DFT results

crystal; symmetry; functional; remark; formation energy [eV/atom]
trigonal Au₇Ag₃Sn₂Bi₃; P3m1; PBE; -; 0.01
rhombohedral TiV₃O₆; R3; PBE+rVV10L; doubtful: it includes the strain energy of another functional's geometry; -2.51